First-principles data

* MoC gate electrode on 2.9-nm-thick HfO2 and 0.4-nm-thick SiO2 with a capping plane containing 1 Al and a contact plane containing 2 Ir: PBEsol rigid separation separation work 3.33 J m-2
* Rh6BeSn5B [P-62m]: r²SCAN theoretical density 9.67 g/cm^3, energy above the lowest-energy combination of other phases -18 meV atom⁻¹, cohesive energy 5.05 eV per atom, total density of states (TDOS) at E_F 0.29 per eV per atom
* Ru: the Ru(0001) surface with 1 Cu, 1 O and 1 H added, structure 32ec19: our DFT code (PBEsol) E − E_initial -0.82 eV
* Er2ScNi2 [C2/m], no spin: r²SCAN E_form -0.37 eV per atom
* Ti(NHMe)4, 150 °C: our DFT code (PBE-D3) surface reaction energy on oxide -0.94 eV, decimal logarithm of the selectivity in favour of oxide 4.92, decimal logarithm of the fractional coverage on the more slowly coated surface -0.64
* La2TeI2 [R-3m, no. 166]: vdW-DF3-opt2 V/N 37.8 Å^3/atom
* AlN: AlN with 1 C, 1 Sc and 3 H added, and 1 Al removed, structure 201cbb: r²SCAN E − E_initial -0.64 eV
* germanium in silicon (001) strained by −1.5% and exposed to hydrogen at Δμ = −0.15 eV: r²SCAN surface formation energy 0.454 J m-2, clearing chemical potential -1.05 eV, distance to the nearest phase boundary 0.0081 eV, ΔE_seg -0.0203 eV
* Mn(CN)2 [C2/m, no. 12]: r²SCAN+rVV10 E_form 0.29 eV per atom; vs experiment: Mn(CN)2 (Pn-3m): formation enthalpy = 60.7 kJ/mol, or 0.126 eV/atom (single crystal, 298 K)
* AcInGe [Imma], (101) surface: r²SCAN workfunction 2.49 eV
* WS2, doped with 10^20.7 cm⁻³ Nb, grown at 650 °C with anion share 0.75: VASP (PBEsol) log₁₀(p/cm⁻³) 20.70, acceptor level E_A 0.110 eV, thermodynamic supersaturation 0.0610 eV
* LiMgPtIn(210) [F-43m, no. 216]: r²SCAN+rVV10 surface energy γ 1.31 J m-2
* NaCl-type YTe: r²SCAN+rVV10 calculated electronic band gap 0.00 eV; vs experiment: band gap = 0 eV (a metal, no gap)
* BaBe3O4H2 [Ama2, no. 40]: r²SCAN E_form -2.31 eV per atom
* rock salt ZrN: PBE theoretical density 7.21 g/cm^3, cohesive energy 7.47 eV per atom, total density of states (TDOS) at E_F 0.34 per eV per atom; vs experiment: density = 7.32 g/cm³ (fcc), cohesive energy = 7.51 eV per atom (cubic, atomization energy from thermochemical data at 298 K)
* ErNi2Sn [P63/mmc], (0001) surface: learned potential, on a structure that it relaxed and DFT didn't adsorption energy of atomic hydrogen with the structure optimized and evaluated by a machine-learning potential -0.89 eV, E_ads(CH3) from MLIP relaxation 0.07 eV, ΔE_ads(H) − ΔE_ads(CH3) (MLIP energies, MLIP-relaxed geometry) -0.96 eV
* silicon–germanium with 10% germanium content, grown at 850 °C and doped with beryllium to 10^20.2 atoms/cm³: VASP (PBEsol) log₁₀(p/cm⁻³) 18.73, log10 of the compensating charge concentration in cm⁻³ 15.99, thermodynamic supersaturation 0.556 eV
* HfO2: polar orthorhombic HfO2 with 1 O, 1 Y and 2 H added, and 1 Hf removed, in charge state +1, structure b90c49: our DFT code (PBEsol) E − E_initial -0.21 eV
* ReAlSi [Fdd2, no. 43]: r²SCAN theoretical density 9.97 g/cm^3, cohesive energy 5.65 eV per atom
* aluminum-doped GeO2 containing 45 mol% SnO2, with a dopant concentration of 10^15.6 cm⁻³, after growth in 10^0 bar of hydrogen at 700 °C and anion share 0.9 followed by annealing at 200 °C: VASP (PBEsol with hybrid band edges) (remark: hydrogen from H2 or its compound with the anion, whichever gives it the lower chemical potential) acceptor level E_A 0.632 eV
* SbO(PO4) [C2/c, no. 15]: HSE06 calculated minimum vertical gap between the valence and conduction bands 4.94 eV
* Ra2CuO2I [R-3m, no. 166]: r²SCAN+rVV10 net magnetization 0.00 μB per atom
* SiO2 of zeolite framework type ATO at a temperature of 306 K and a pressure of 4 bar: PBE-D3(BJ) excess energy over the quartz structure 8.5 kJ/mol per T
* ScWN3 [R-3, no. 148]: r²SCAN calculated electronic band gap 2.05 eV